{"formula": "monoclinic ordered Sr0.25Ca0.75O", "sg": "C2/m, monoclinic", "xc": "MACE-MPA-0+D3(BJ) (machine-learned potential)", "frequency of the lowest Γ-point optical mode (negative values denote imaginary frequencies) [cm-1]": 139.6}
{"formula": "InGaAlAs3", "sg": "P3m1", "xc": "MACE-MPA-0+D3(BJ) (machine-learned potential)", "frequency of the lowest Γ-point optical mode (negative values denote imaginary frequencies) [cm-1]": 42.97}
{"formula": "tetragonal CrTiHfN3", "sg": "I4mm, tetragonal", "xc": "PET-OMat-S (machine-learned potential)", "frequency of the lowest Γ-point optical mode (negative values denote imaginary frequencies) [cm-1]": 115.5}
{"formula": "hexagonal Ba2ScCAs", "sg": "P-6m2, hexagonal", "xc": "PET-OMat-S (machine-learned potential)", "frequency of the lowest Γ-point optical mode (negative values denote imaginary frequencies) [cm-1]": 36.30}